{"formula": "La₂Ni₅Cu₅", "sg": "Pmmm, #47", "xc": "r²SCAN", "imaginary part of the interband dielectric function at 0.5 eV": 55, "imaginary part of the interband dielectric function at 0.75 eV": 71, "imaginary part of the interband dielectric function at 1 eV": 50, "imaginary part of the interband dielectric function at 1.25 eV": 42, "imaginary part of the interband dielectric function at 1.5 eV": 31, "imaginary part of the interband dielectric function at 2 eV": 20}
{"formula": "C₁₆H₁₀F₁₀KNO", "sg": "P1̄, #2", "xc": "r2SCAN+rVV10", "hole mass m_h at 9 degrees from [101̄] [mₑ]": 27}
{"formula": "Li₃PrSb₂", "sg": "P3̄m1, #164", "xc": "HSE", "remark": "4f levels left out", "theoretical band gap [eV]": 0.08}
{"formula": "KPtPS₄", "sg": "I4/mcm, #140", "xc": "r2SCAN+rVV10", "E_hull [meV per atom]": 29, "E_coh [eV per atom]": 3.98, "crystal density [g/cm3]": 3.53, "E_form (SOC) [eV per atom]": -0.695}
{"formula": "C7H5N5", "sg": "P21/m", "xc": "r2SCAN+rVV10", "average atomic basin volume of carbon from Bader analysis [Å3]": 8.6, "average atomic basin volume of hydrogen from Bader analysis [Å3]": 6.0, "average atomic basin volume of nitrogen from Bader analysis [Å3]": 16.1}
{"formula": "Na3Cu2SbO6", "sg": "C2/m", "xc": "r2SCAN+U", "net spin moment [μ_B/atom]": 0.00}
{"formula": "Rb3Np2PuSe6", "sg": "C2/m", "xc": "r2SCAN+rVV10", "depth of the opposite-spin VBM below the overall VBM [eV]": 1.58, "opposite-spin conduction band edge above the CBM [eV]": 0.82}
{"formula": "C5H4BaN2O5", "sg": "P-1", "xc": "r2SCAN+rVV10 shifted to the HSE06 gap", "zero-frequency electronic refractive index": 1.75, "electronic contribution to the dielectric constant": 3.08, "refractive index at 589 nm": 1.79, "Δn(λ → ∞)": 0.264, "birefringence at a wavelength of 589 nm": 0.290, "reciprocal dispersive power": 30}